DFT results

trigonal Al7Cu3Co4 (P3m1, no. 156), uniaxial strain ε = +0.8% along [11-20] / MACE-MPA-0 (machine-learned potential) / strain-induced change in total energy 0.299 meV per atom / uniaxial normal stress (compression negative) 0.898 GPa